| Formula | Case | Functional | Remark | log10 of the forward rate constant from the adsorbed state (s⁻¹) at 250 °C |
|---|---|---|---|---|
| a-HfO2 with an OH site density of 6.7 sites/nm² | reaction RuCpEt(CO)2 → Ru(C5H5)(CO)2* + Et* (RuCpEt(CO)2 = dicarbonyl(cyclopentadienyl)(ethyl)ruthenium), 1.19 nm² cell, gas at 10 Pa | transition-state theory on HSE06-D3(BJ)//r²SCAN+rVV10 | r2SCAN+rVV10 missed its lab check on sticking probabilities; a lower path may exist; a structure isn't fully relaxed; one patch of a glass that a learned potential made; the saddle may be that of another motion; with estimated vibrations | -13.1 |